{"formula": "NH2 adsorbed on ethylbenzene-precovered Mo(110) (1.1 PhEt/nm²)", "case": "1.75 nm² cell, PhEt: ethylbenzene", "xc": "optB88-vdW//rev-vdW-DF2", "remark": "the same calculation in rev-vdW-DF2 missed its lab check on clean surfaces", "ΔE_f [NH3(g)/H2(g) reference] [eV]": -1.20}
{"formula": "GeO2 (amorphous)", "case": "reaction Ge-O + H2O → Ge-OH + H-O of one molecule with one Ge-O bond, avg. over 3 typical bond sites", "xc": "PBE0-D3(BJ) on r2SCAN+rVV10 geometries", "remark": "the same calculation in r2SCAN+rVV10 missed its lab check on reaction energies; a learned potential made the glass; at some sites the attacked bond doesn't fully break", "reaction energy ΔE referenced to the isolated molecule and the bare glass, negative if favorable [eV]": 0.26}
{"formula": "bare (0001) β-Si3N4", "case": "Cl atom (bonded to Si of the surface) of reacted AlMe2Cl (split into Al (on N), 2 × CH3 (on Si) and Cl (on Si)), surface concentration Γ = 0.67 nm⁻²", "xc": "r2SCAN ΔSCF on r2SCAN+rVV10 geometries", "remark": "not checked against measurements; the surface is metastable, as it has a lower form; other products may be lower", "core-level Cl 2p3/2 binding-energy shift (relative to Cl bonded to Al in gaseous AlMe2Cl) [eV]": -0.28, "initial-state part of the Cl 2p3/2 shift (relative to Cl bonded to Al in gaseous AlMe2Cl) [eV]": 1.13, "final-state (screening) part of the Cl 2p3/2 shift (relative to Cl bonded to Al in gaseous AlMe2Cl) [eV]": -1.41}
{"formula": "amorphous HfF4", "case": "reaction Hf(C2H5)2* + 2 F* → Hf vacancy + HfF2(C2H5)2(g) at a top Hf atom (originally bonded to 6 F), 1.39 nm² cell", "xc": "RPBE//r2SCAN+rVV10", "remark": "not checked against measurements; one site of one small amorphous model", "energy to desorb the etch product [eV]": 0.34}